DFT results

r²SCAN run on Cs2Mo3O10 (No. 15) finished: magnetization M = 0.00 μB per atom
r²SCAN run on CrNb5Se8 (No. 6) (remark: the magnetic order is undecided) finished: magnetization M = 0.10 μB per atom
r2SCAN+rVV10 run on (H3O)2SnCl6·8H2O (No. 14) finished: magnetization M = 0.00 μB per atom
r²SCAN run on LaTiClF6 (No. 129) finished: magnetization M = 0.00 μB per atom